Simulation summary

## TaSiC2 (P3m1), -3% uniaxial strain along [11-20]
LDA results
mean atomic volume: 12 Å³/atom

## NiC3N4 (I-42m), at 4 GPa
PBE results
cell parameter a: 3.787 Å
unit-cell parameter c: 7.176 Å
crystallographic density D_x: 4.865 g/cm³
nearest-neighbor distance averaged over all atoms: 1.560 Å
mean N-site bond distance (CN = 4): 1.622 Å